Computed values

B3LYP-D4/C-PCM with 12 explicit outer waters gives [MoF2(OH)2(H2O)2]⁻ dissolved in water (oct., spin mult. 4) an average Mo–F bond length of 2.080 Å, a mean Mo–O(hydroxido) bond length of 2.090 Å, a mean Mo–O(water) bond distance of 2.204 Å, a no. of H-bonds donated to outer H₂O of 6 and a number of H-bonds accepted by the solute from the outer waters of 8. r2SCAN-D4//PBE0-D3(BJ) predicts that the gas-phase reaction Co(tfac)2 → Co(tfac) + tfac (tfac: trifluoroacetylacetonato) (remark: not checked against measurements) has a bond dissociation enthalpy at 298 K of 436.7 kJ/mol. rev-vdW-DF2 predicts that the surface reaction NbI5* + H* → NbI4* + HI* on the Si-terminated NbSi2(10-12) surface (remark: this method missed its lab check; further bonds break past the saddle) has a reaction barrier referenced to the separately adsorbed reactants of 1.39 eV. DD-r2SCAN predicts that B_C–V_C in diamond (carbon) (lowest-energy structure taken separately for each charge) has an algebraically smallest eigenvalue of Pij, the elastic dipole tensor, in the -1 charge state with EF at the valence-band edge (positive if the crystal expands) of -8.4 eV, a middle of the three eigenvalues of the elastic dipole P, charge state q = -1, Fermi level pinned at the VBM, P > 0 for expansion of 9.6 eV and a most positive principal value of the elastic dipole tensor for charge state -1, Fermi level pinned at the VBM (positive for an expansive defect) of 9.6 eV. LAK on r2SCAN geometries gives an O atom (of a hydroxyl; neighbours Ga at 1.87 Å (which has 4 O), Zn at 1.96 Å (4 O); H at 0.999 Å; 1.0 Å from the defect) at interstitial H (charge -1; as a hydroxyl; nearest metals Ga at 2.4 Å, Zn at 2.6 Å, Zn at 2.8 Å, In at 2.9 Å and Ga at 3.0 Å) in amorphous In-Ga-Zn oxide (In:Ga:Zn = 4:2:3) (remark: such values missed their lab check; a learned potential made the glass; metals trap two of the electrons, and in HSE06 such forms are almost never as stable as charge +1) a ¹⁷O quadrupole coupling constant (C_Q) of 5.13 MHz and an asymmetry parameter η of the electric field gradient tensor of 0.81. r2SCAN ΔSCF on r2SCAN+rVV10 geometries predicts that a Si atom (bonded to N and 3 C) of intact adsorbed SiMe3(NMe2) on bare W(110) (coverage 0.88 per nm²) (remark: not checked against measurements) has a core-level Si 2p3/2 binding-energy shift (relative to Si bonded to N and 3 C in gaseous SiMe3(NMe2), after adding the adsorbate-free surface's work function) of 0.37 eV, an initial-state part of the Si 2p3/2 shift (relative to Si bonded to N and 3 C in gaseous SiMe3(NMe2), after adding the adsorbate-free surface's work function) of 2.22 eV and a final-state (screening) part of the Si 2p3/2 shift (relative to Si bonded to N and 3 C in gaseous SiMe3(NMe2), after adding the adsorbate-free surface's work function) of -1.85 eV. rev-vdW-DF2 predicts that SiCl3N(C(CH3)(NCH3))(CH3) adsorbed on Si-terminated IrSi(011) (axes b < a < c) (remark: this method missed its lab check on binding energies; a lower, chelated state may have been missed) has a ΔG of adsorption at 200 °C and a pressure of 10 Pa, harmonic adsorbate model of 0.19 eV, a ΔG of adsorption at 300 °C and a pressure of 10 Pa, harmonic adsorbate model of 0.50 eV and a ΔG of adsorption at 400 °C and a pressure of 10 Pa, harmonic adsorbate model of 0.82 eV. GGA-PBEsol gives monoclinic (P21/c) HfO2 with Mg on 3.12% of the cation sites and compensating vacancies on 1.56% of the O sites (clamped to the polar phase's (111) plane at +2% biaxial strain, in its own lowest orientation, one quasi-random Hf31MgO63 cell) (remark: not checked against measurements) an average clamped static dielectric constant of 19.0, a clamped out-of-plane static dielectric constant, long axis tilted ~55° and 2-fold axis ~55° from the film normal, the normal lying within the obtuse angle of 20.0, an average high-frequency dielectric constant ε∞ of 5.03, a smallest eigenvalue of the static εr tensor at zero strain change of 15.8, an intermediate principal static dielectric constant (strain-clamped) of 20.3 and a largest principal static dielectric constant at fixed strain of 20.8.